When the substitutional W-F pair (both on Cu sites) in cubic copper (space group Fm-3m) (108-site supercell, 4.59 Å apart, on lattice sites 4.37 Å apart, sharing no host neighbours) is calculated with DFT-r2SCAN, the relaxation volume change ΔV_rel on pairing is -0.1 Å³, the greatest distance moved by a host atom is 0.06 Å, the net Bader charge of tungsten is 0.56 e, the shortest W-Cu interatomic distance is 2.56 Å, the offset Δr(W) from the lattice site is 0.01 Å and the net Bader charge of fluorine is -0.75 e.